First-principles data

Calculations on cubic SrCl$_{2}$ with PET-MAD, Reuss's bound at 300 K, on a structure that the potential relaxed and DFT didn't yield a bulk modulus of 35 GPa. When SrCl2 (Fm-3m) is measured, the bulk modulus is 36.2 GPa.
Calculations on B2 MgAg (Pm$\bar{3}$m, #221) (at the r²SCAN equilibrium geometry) with RPA yield a bulk modulus of 71 GPa. Experimentally, it has a bulk modulus of 64.8 GPa (beta', single crystal, 350 K, from single-crystal elastic constants).